Formula, Symmetry, System, Functional, Result
FeGe2, I4/mcm, at 6 GPa, MACE-MPA-0 (machine-learned potential), lowest optical phonon at the zone centre (negative if imaginary) 125.6 cm⁻¹
LaO6Sr2Ta, "C2/m, monoclinic", -, HSE06, mean distance from the Sr site to its 5 nearest neighbours 2.569 Å